Simulation summary

tetragonal Ti4CoBi2 in I4/mcm, tetragonal | r2SCAN+rVV10 (remark: the magnetic order is undecided) | magnetic moment per atom: 0.00 μ_B/atom
Ag7Au2 in P-31m | r²SCAN | magnetic moment per atom: 0.00 μ_B/atom